Computed values

Formula & Space group & Method & Remark & V$_{3}$Ag$_{2}$–Hf$_{3}$Ag$_{2}$ mixing energy (I4/mmm endmembers as reference) [meV atom⁻¹] \\
\hline
Ag$_{4}$Hf$_{3}$V$_{3}$ & Amm2, orthorhombic & PBEsol & doubtful & 0.454 \\